Computed values

N substituting for O near the interface of Al2SiO5 on GaN(0001), Ga-face (0001) GaN against a-Al2SiO5, interface 1, 0.8 Å into the amorphous side, local environment 2 Al + 1 Ga; HSE06 (remark: one site in one model); total spin magnetization in charge state +3 2 μB; N–O bond length, the shortest bond of the N atom, in charge state +3 1.236 Å; intrinsic atomic orbital charge, N atom, q = +3 -0.13 e; maximum on-site spin moment from Hirshfeld partitioning, on N, charge state +3 0.99 μB
O_i at the a-SiO2/a-InGaZnO4 interface (model no. 2), 6.3 Å into the amorphous InGaZnO4 from interface 2, bonded to 1 Ga + 1 In + 1 Zn at charge +2, bonded to 1 Ga + 1 In + 1 Zn at charge -2; HSE06 (remark: one site in one model; the defect moves or rebonds away from this site); total spin magnetization in charge state 0 0.00 μB; O–Zn bond length, the shortest bond of the O atom, in charge state 0 1.994 Å; intrinsic atomic orbital charge, O atom, q = 0 -1.06 e
C vacancy with added 3 H near the interface of nitrided SiO2 on the polar faces of 4H-SiC, d = 3.8 Å into 4H-SiC, interface 1, 4H-SiC (0001) (Si face)/nitrided SiO2; HSE06 (remark: one site in one model); total spin magnetization in charge state +3 0.00 μB
V_O + N near the Al2O3/GaN(0001) interface, 0.8 Å into amorphous Al2O3 from interface 1 (Ga face, (0001), of GaN); HSE06 (remark: one site in one model); total spin magnetization in charge state +1 0.00 μB; N–O bond length, the shortest bond of the N atom, in charge state +1 1.462 Å; intrinsic atomic orbital charge, N atom, q = +1 -0.58 e
one S atom on free-standing monolayer h-BN with a Stone-Wales defect, the relaxed defect's two sides differ, and one is called the upper, at the transition state for passing through; r²SCAN+rVV10 (remark: bonds of the sheet break open; new bonds form within the sheet; leaves out a step that changes one of the sheet's bonds; the atom heals the defect); total spin moment Ms 0.00 μB
O interstitial near the amorphous HfO2/amorphous Al2O3 interface, amorphous Al2O3 layer, 5.1 Å away from interface 2, bonded to 2 oxygen when the charge is +2 and to 3 aluminum when it is -2; HSE06 (remark: one site in one model; its depth differs with its charge); total spin magnetization in charge state +1 1 μB; d(O–O), shortest bond of the O atom, q = +1 1.304 Å; intrinsic atomic orbital charge, O atom, q = +1 -0.17 e; maximum on-site spin moment from Hirshfeld partitioning, on O, charge state +1 0.45 μB
interstitial H near the interface of SiO2 on the polar faces of Al0.25Ga0.75N, 1.0 Å into the amorphous SiO2 from interface 1, the metal face, (0001), of Al0.25Ga0.75N against SiO2, bonded to 1 O at charge +1, bonded to 1 Ga at charge -1; HSE06 (remark: one site in one model; the H stays a proton, with its electrons on the stack's own atoms); total spin magnetization in charge state 0 1 μB; H–O bond length, the shortest bond of the H atom, in charge state 0 1.049 Å; intrinsic atomic orbital charge, H atom, q = 0 0.39 e; maximum on-site spin moment from Hirshfeld partitioning, on Ga, charge state 0 0.55 μB
Zn on Al's site near the interface of amorphous Al2O3 on amorphous In3GaZn2O8, 1.3 Å into the amorphous Al2O3 from interface 1, at a site bonded to 4 O; HSE06 (remark: one site in one model); total spin magnetization in charge state 0 1 μB; Zn–O bond length, the shortest bond of the Zn atom, in charge state 0 1.909 Å; intrinsic atomic orbital charge, Zn atom, q = 0 1.55 e; maximum on-site spin moment from Hirshfeld partitioning, on O, charge state 0 0.52 μB